bare NiAl(110), ordered monolayer of the thiol C18H38S (R-SH → RS* + ½ H2, R = octadecyl), 3.46 molecules per nm², 2 per cell
functional: rev-vdW-DF2
remark: this kind of calculation missed its lab check; such tilts were far too large
tail tilt ⟨θ⟩ from the surface normal: 54 deg

H-passivated Ge(100)-2×1 surface with H–Ge–Ge–H dimers, ordered monolayer of the alkene C9H10 (Ge-H* + R-CH=CH2 → Ge-CH2CH2R*, R = benzyl), 3.13 molecules per nm², 2 per cell
functional: rev-vdW-DF2
remark: this kind of calculation missed its lab check; such tilts were far too large
tail tilt ⟨θ⟩ from the surface normal: 71 deg

clean Cu(110), ordered monolayer of the carboxylic acid C19H38O2 (R-COOH → RCOO* + ½ H2, R = octadecyl), 4.46 molecules per nm², 2 per cell
functional: rev-vdW-DF2
remark: this kind of calculation missed its lab check; such tilts were far too large
tail tilt ⟨θ⟩ from the surface normal: 38 deg

bare w-ZnO(10-10), ordered monolayer of the carboxylic acid C12H25NO2 (R-COOH → RCOO* + H*, R = 11-aminoundecyl, H* on a surface anion), 3.98 molecules per nm², 2 per cell
functional: rev-vdW-DF2
remark: this kind of calculation missed its lab check; such tilts were far too large
tail tilt ⟨θ⟩ from the surface normal: 48 deg

clean Ni(111), ordered monolayer of the amine C18H39N (R-NH2 → RNH2*, R = octadecyl), 5.5 molecules per nm², 2 per cell
functional: rev-vdW-DF2
remark: this kind of calculation missed its lab check; such tilts were far too large
tail tilt ⟨θ⟩ from the surface normal: 21.5 deg

bare AlN(10-10) surface, ordered monolayer of the thiol C10H5F17S (R-SH → RS* + H*, R = 1H,1H,2H,2H-perfluorodecyl, H* on a surface anion), 2.59 molecules per nm², 2 per cell
functional: rev-vdW-DF2
remark: this kind of calculation missed its lab check; such tilts were far too large; a packing with broken molecules is lower, so the layer may not last
tail tilt ⟨θ⟩ from the surface normal: 48.5 deg

clean Rh(111), ordered monolayer of the carboxylic acid C8H8O2 (R-COOH → RCOO* + ½ H2, R = benzyl), 4.6 molecules per nm², 2 per cell
functional: rev-vdW-DF2
remark: this kind of calculation missed its lab check; such tilts were far too large
tail tilt ⟨θ⟩ from the surface normal: 47.5 deg

bare CoSi2(111), ending in a Si-Co-Si trilayer, ordered monolayer of the carboxylic acid C19H38O2 (R-COOH → RCOO* + ½ H2, R = octadecyl), 5.47 molecules per nm², 2 per cell
functional: rev-vdW-DF2
remark: this kind of calculation missed its lab check; such tilts were far too large
tail tilt ⟨θ⟩ from the surface normal: 38 deg

bare RuAl(110) surface, ordered monolayer of the thiol C11H25NS (R-SH → RS* + ½ H2, R = 11-aminoundecyl), 3.19 molecules per nm², 2 per cell
functional: rev-vdW-DF2
remark: this kind of calculation missed its lab check; r2SCAN+rVV10's magnetism here may be an artefact; such tilts were far too large
tail tilt ⟨θ⟩ from the surface normal: 56.5 deg

bare GaN(10-10), ordered monolayer of the phosphonic acid C11H26NO3P (R-PO(OH)2 → RPO3H* + H*, R = 11-aminoundecyl, H* on a surface anion), 2.43 molecules per nm², 2 per cell
functional: rev-vdW-DF2
remark: this kind of calculation missed its lab check; such tilts were far too large; protons moved, so the layer isn't quite the equation's product
tail tilt ⟨θ⟩ from the surface normal: 64.5 deg

bare TiC(100) surface, ordered monolayer of the carboxylic acid C9H18O2 (R-COOH → RCOO* + ½ H2, R = octyl), 4.29 molecules per nm², 2 per cell
functional: rev-vdW-DF2
remark: this kind of calculation missed its lab check; such tilts were far too large
tail tilt ⟨θ⟩ from the surface normal: 38 deg